Simulation summary

With hybrid DFT (HSE06), we obtain for the (001) face of ZrInSn [Cmcm] (4.2 Å thick) (remark: doubtful) an average DOS within approximately ±0.2 eV of the Fermi level of 0.211 states/eV per atom.

With DFT (LDA), we obtain for the (010) face of In5Se [Cm] (7.7 Å thick) (remark: doubtful: the cells may differ in a second way, such as a distortion that only some of them made, so their differences needn't come from the stated change) an average DOS within approximately ±0.2 eV of the Fermi level of 0.311 states/eV per atom.

Calculations on the (010) surface of ScHfAu4 [C2/m] (5.3 Å film) with hybrid DFT (HSE06) yield an average DOS within approximately ±0.2 eV of the Fermi level of 0.563 states/eV per atom.

Calculations on the (100) face of CaAuBi2 [I4/mmm] (4.7 Å thick) with hybrid DFT (HSE06) yield an average DOS within approximately ±0.2 eV of the Fermi level of 0.311 states/eV per atom.

Calculations on the (101) face of Zr2N [I4_1/amd] (8.1 Å thick) with DFT-PBEsol yield an average DOS within approximately ±0.2 eV of the Fermi level of 0.975 states/eV per atom.

With hybrid DFT (HSE06), we obtain for a (110) surface slab of PtAuGa2 (thickness ≈ 9 Å, indices referred to the ordered cell, In substituted for the outermost Ga) (remark: doubtful) an average DOS within approximately ±0.2 eV of the Fermi level of 0.409 states/eV per atom.

With DFT (r2SCAN), we obtain for the (101) face of Sr4Zn [I4/m] (14.9 Å thick) an average DOS within approximately ±0.2 eV of the Fermi level of 1.181 states/eV per atom.

With hybrid DFT (HSE06), we obtain for CoAgCu4 [P4mm] an average DOS within approximately ±0.2 eV of the Fermi level of 0.292 states/eV per atom and a spin polarisation in the vicinity of the Fermi level of -25.43 %.

Calculations on the (110) surface of ZnGa4Al5 [P2/m] (4.1 Å film) with DFT (LDA) yield an average DOS within approximately ±0.2 eV of the Fermi level of 0.426 states/eV per atom.

Calculations on ZrCoGa2 [Cmcm] with GAM yield an average DOS within approximately ±0.2 eV of the Fermi level of 0.530 states/eV per atom.

With hybrid DFT (HSE06), we obtain for the (100) surface of La7Bi3N2 [Cmmm] (7.7 Å film) an average DOS within approximately ±0.2 eV of the Fermi level of 0.706 states/eV per atom.

With DFT (r2SCAN), we obtain for Co7Pt3 [C2/m] an average DOS within approximately ±0.2 eV of the Fermi level of 0.753 states/eV per atom, a spin polarisation in the vicinity of the Fermi level of -67.41 %, a VRH shear modulus G of 95.03 GPa, a Young's modulus (Voigt–Reuss–Hill average) of 247.9 GPa, a largest local spin magnetic moment μ_spin of 2.131 Bohr magnetons and a Poisson's ratio (Hill) of 0.304.

With DFT (r2SCAN), we obtain for Mg5Y [P4/mmm] (remark: doubtful) an average DOS within approximately ±0.2 eV of the Fermi level of 0.490 states/eV per atom.

Calculations on the (001) face of Sb5Se8 [F-43m] (17.5 Å thick) with rev-vdW-DF2 (remark: doubtful: the cells may differ in a second way, such as a distortion that only some of them made, so their differences needn't come from the stated change) yield an average DOS within approximately ±0.2 eV of the Fermi level of 0.225 states/eV per atom.

Calculations on a (101) surface slab of Rh5Al (film thickness ~11 Å, {331}-oriented with respect to the parent cubic axes, Co in place of the outermost Rh) with HSEsol yield an average DOS within approximately ±0.2 eV of the Fermi level of 0.555 states/eV per atom, a spin polarisation in the vicinity of the Fermi level of -5.62 % and a largest local spin magnetic moment μ_spin of 2.393 Bohr magnetons.

Calculations on a (001) surface slab of ZrTa8Nb2 (thickness ≈ 7 Å, indices referred to the ordered cell, W substituted for the outermost Ta) with HISS yield an average DOS within approximately ±0.2 eV of the Fermi level of 0.724 states/eV per atom.

Calculations on a (11-20) surface slab of MgScIr2Ga2 (about 9 Å thick, with indium in place of the outermost gallium) with HISS (remark: doubtful) yield an average DOS within approximately ±0.2 eV of the Fermi level of 0.258 states/eV per atom.

Calculations on the (100) face of LaNi2Si2 [P4/nmm] (6.1 Å thick) with DFT (r2SCAN) yield an average DOS within approximately ±0.2 eV of the Fermi level of 0.615 states/eV per atom.

Calculations on La6Co2N [C2/m] with hybrid DFT (HSE06) yield an average DOS within approximately ±0.2 eV of the Fermi level of 0.723 states/eV per atom.

With DFT-PBEsol, we obtain for the (001) face of MgY4Te5 [I4/m] (9.1 Å thick) an average DOS within approximately ±0.2 eV of the Fermi level of 0.597 states/eV per atom.

With r²SCAN+D3(BJ)-ATM, we obtain for the (101) surface of VPt [P4/mmm] (11.0 Å film) an average DOS within approximately ±0.2 eV of the Fermi level of 0.895 states/eV per atom.

With DFT (LDA), we obtain for the (110) face of Hf4Mn [I4/m] (10.9 Å thick) an average DOS within approximately ±0.2 eV of the Fermi level of 1.202 states/eV per atom.

Calculations on CaTcF6 [Fm-3m] with mBEEF yield an average DOS within approximately ±0.2 eV of the Fermi level of 1.941 states/eV per atom.

With DFT (LDA), we obtain for the (11-20) face of CrMo3C2N2 [P3m1] (7.0 Å thick) an average DOS within approximately ±0.2 eV of the Fermi level of 0.696 states/eV per atom and a largest local spin magnetic moment μ_spin of 0.000 Bohr magnetons.

Calculations on a (010) film of Zr2O (about 8 Å thick, with Sn for the outermost Zr) with DFT (r2SCAN) yield an average DOS within approximately ±0.2 eV of the Fermi level of 0.467 states/eV per atom.

With DFT-PBEsol, we obtain for the (100) face of Mn3Al2B2 [Cmmm] (7.1 Å thick) (remark: doubtful) an average DOS within approximately ±0.2 eV of the Fermi level of 0.634 states/eV per atom and a largest local spin magnetic moment μ_spin of 3.614 Bohr magnetons.

Calculations on the (100) face of SrPd2GaSi [P4/nmm] (8.6 Å thick) with DFT (LDA) (remark: doubtful) yield an average DOS within approximately ±0.2 eV of the Fermi level of 0.629 states/eV per atom.

Calculations on the (110) face of Ag2CuIn4 [C2/m] (4.1 Å thick) with HSE12s (remark: doubtful) yield an average DOS within approximately ±0.2 eV of the Fermi level of 0.390 states/eV per atom.

With DFT (r2SCAN), we obtain for the (11-20) face of TiMo3Ga2C2 [P3m1] (7.6 Å thick) an average DOS within approximately ±0.2 eV of the Fermi level of 0.604 states/eV per atom.

Calculations on HfZrCSb [P-3m1] with DFT (r2SCAN) yield an average DOS within approximately ±0.2 eV of the Fermi level of 0.456 states/eV per atom.

Calculations on YAuSi [P6_3mc] with DFT (LDA) yield an average DOS within approximately ±0.2 eV of the Fermi level of 0.440 states/eV per atom.

Calculations on the (110) surface of LaSc2Al3 [P4/mmm] (9.8 Å film) with DFT (LDA) yield an average DOS within approximately ±0.2 eV of the Fermi level of 0.645 states/eV per atom.